DFT results

r2SCAN+rVV10//rev-vdW-DF2 predicts that the reaction HCOOH* → COOH* + H* on Ru(0001) precovered with 2.9 CH2CHCH2 per nm² (1.02 nm² cell) (remark: the same calculation in rev-vdW-DF2 missed its lab check on clean surfaces' barriers; any barrier to entering the layer is left out) has a transition-state energy referenced to the vapour-phase reactant of -0.88 eV.

r2SCAN+rVV10//rev-vdW-DF2 gives CO2* → CO* + O* on Ir(211) at a CO precoverage of 7.3 nm⁻² (lateral cell area: 1.09 nm²) (remark: the same calculation in rev-vdW-DF2 missed its lab check on clean surfaces' barriers; the layer has a lower arrangement that the search missed; the barrier may be too high, as the path starts above the reactants' lowest state; counts from the reactant's rearranged layer) a transition-state energy referenced to the vapour-phase reactant of 0.35 eV and a change in apparent activation energy relative to the clean surface, both measured from the gas phase of 0.74 eV.

r2SCAN+rVV10//rev-vdW-DF2 gives the reaction Si2H6* → SiH3SiH2* + H* on Si-terminated PtSi(011) (axes b < a < c) precovered with 4.4 PF3 per nm² (lateral cell area: 1.58 nm²) (remark: the same calculation in rev-vdW-DF2 missed its lab check on clean surfaces' barriers; the layer has a lower arrangement that the search missed; the barrier may be too high, as the path starts above the reactants' lowest state; counts from the reactant's rearranged layer; the top may be too high, as its layer is in a higher form than the reactant's; the search may have missed a lower arrangement of the layer) a transition-state energy referenced to the vapour-phase reactant of 0.96 eV and a change in apparent activation energy relative to the clean surface, both measured from the gas phase of 1.14 eV.

rev-vdW-DF2 predicts that RuCl2(CO)3(ads) → RuCl(CO)3(ads) + Cl(ads) on Al-terminated RuAl(100), CH3-precovered at 5.6 nm⁻² (lateral cell area: 1.07 nm²) (remark: this method missed its lab check on clean surfaces' barriers; the layer rearranges into a higher form than its reference, and a lower one may exist; any barrier to entering the layer is left out) has a transition-state energy referenced to the vapour-phase reactant of -2.24 eV.

RPBE//rev-vdW-DF2 predicts that the reaction Si2H6* → 2 SiH3* on Si-terminated C54-TiSi2(111) precovered with 3.9 (Cp) per nm² (lateral cell area: 1.82 nm²) (remark: the layer has a lower arrangement that the search missed) has a transition-state energy referenced to the vapour-phase reactant of 2.05 eV.

r2SCAN+rVV10//rev-vdW-DF2 predicts that the reaction Ti(N(CH3)2)2Cl2* → Ti(CH3NCH2)(N(CH3)2)Cl2* + H* on Al-terminated γ-TiAl(110) precovered with 17.5 Al per nm² (lateral cell area: 1.37 nm²) (remark: the same calculation in rev-vdW-DF2 missed its lab check on clean surfaces' barriers; the barrier may be too high, as the path starts above the reactants' lowest state; the barrier may be too low, as DFT didn't follow the whole path; the slab's lower magnetic state isn't used) has a transition-state energy referenced to the vapour-phase reactant of -1.00 eV and a change in apparent activation energy relative to the clean surface, both measured from the gas phase of 0.10 eV.

RPBE//rev-vdW-DF2 predicts that the reaction SiH3OCH3* → SiH2OCH3* + H* on Si-terminated ZrSi2(021) (axes c < a < b) has a transition-state energy referenced to the vapour-phase reactant of 0.38 eV.

r2SCAN+rVV10//rev-vdW-DF2 predicts that the elementary step Co(CH2CHCH2)(CO)3* → Co(CH2CHCH)(CO)3* + H* on CoSi(100) (Co/Si termination) precovered with 15.4 H nm⁻² (lateral cell area: 1.56 nm²) (remark: the same calculation in rev-vdW-DF2 missed its lab check on clean surfaces' barriers; the slab's lower magnetic state isn't used) has a transition-state energy referenced to the vapour-phase reactant of -0.29 eV and a change in apparent activation energy relative to the clean surface, both measured from the gas phase of 1.46 eV.

optB88-vdW//rev-vdW-DF2 gives the reaction Rh(CH2CHCH2)(CO)2* → Rh(CH2CHCH2)(CO)* + CO* on Rh(211) precovered with 7.5 CO per nm² (1.07 nm² cell) (remark: the same calculation in rev-vdW-DF2 missed its lab check on clean surfaces' barriers) a transition-state energy referenced to the vapour-phase reactant of -1.80 eV.

optB88-vdW//rev-vdW-DF2 predicts that the reaction Co(EtCp)2* → Co(cyclo[C(CHCH3)CHCHCHCH])(EtCp)* + H* on Si-terminated CoSi2(111) precovered with 4.7 I per nm² (lateral cell area: 1.49 nm²) (remark: the same calculation in rev-vdW-DF2 missed its lab check on clean surfaces' barriers) has a transition-state energy referenced to the vapour-phase reactant of -0.65 eV and a change in apparent activation energy relative to the clean surface, both measured from the gas phase of -0.08 eV.

optB88-vdW//rev-vdW-DF2 predicts that loss of CH3 from adsorbed AlH(CH3)2, giving AlH(CH3)* and CH3*, on Al-terminated Al3Ti(110) already carrying 3.6 N(CH3)2 per nm² (lateral cell area: 1.4 nm²) (remark: the same calculation in rev-vdW-DF2 missed its lab check on clean surfaces' barriers; the saddle has no imaginary mode on a rigid slab; the layer rearranges into a higher form than its reference, and a lower one may exist; any barrier to entering the layer is left out) has a transition-state energy referenced to the vapour-phase reactant of -1.10 eV.

RPBE//rev-vdW-DF2 predicts that the reaction Ni(iPr-amd)2* → Ni(CH3CH(CH2)NC(CH3)NCH(CH3)CH3)(iPr-amd)* + H* on Al/Ni-terminated NiAl(110) precovered with 21.9 Ni per nm² (1.64 nm² cell, iPr-amd: N,N'-diisopropylacetamidinate) (remark: the barrier may be far too high, as the path may not begin at the reactant's lowest pose; the surface itself rearranges; the program warned about an electronic state) has a transition-state energy referenced to the vapour-phase reactant of 0.31 eV.